- ordered CdS0.25Te0.75 (space group Amm2, No. 38), Bi at the Te position (Bi_Te) (site 2 of 2), substitution level 1/12: HSE06 (remark: doubtful: it includes the strain energy of another functional's geometry) ΔE_sub 2.4 eV
- Rh2Pt9Au (space group P4/mmm, No. 123): PBEsol DOS near E_F (about ±0.4 eV) 1.500 states/eV per atom
- In2MnZr2S6 (space group C2/m, No. 12): PBEsol (remark: not the ground state) magnetic moment 0.4 μB/atom
- B2 PdCu (space group Pm-3m): HSE12s (remark: doubtful: the average over energy may be far from the value at the Fermi level itself, and can even change the other way) DOS near E_F (about ±0.4 eV) 0.284 states/eV per atom
- Ba2LaRuO6 (space group R-3, No. 148), N at the O position (N_O), substitution level 1/18: PBEsol+DMFT (remark: not the ground state) highest long-lived on-site d-electron moment in the paramagnetic (PM) phase 2.422 Bohr magnetons, largest equal-time local magnetic moment of any d shell 2.728 Bohr magnetons
- PtOF2, Se substituting for F (2-fold site) in a sheet, 1 in 16: HSE06 calculated widest gap in the density of states around E_F 1.728 eV, calculated highest occupied to lowest unoccupied eigenvalue gap 1.728 eV, total magnetic moment per cell 1 Bohr magnetons, maximum atom-resolved spin moment 0.574 Bohr magnetons
- ordered Sc0.5In0.5N (space group P-4m2, No. 115), neutral missing Sc atom (v_Sc), calculated in a cell of 32 atoms: r2SCAN calculated widest gap in the density of states around E_F 0.556 eV, calculated highest occupied to lowest unoccupied eigenvalue gap 0.556 eV
- SrVCoP2 (space group I-4m2), (100) surface, 3.8 Å film: PBEsol vacuum work function 4.2 eV